Simulation summary

* MnP-type PtGe (Pnma), (110) surface, 6.2-Å-thick slab: HSE06 density of states within about 0.2 eV of the Fermi level 0.293 states/eV per atom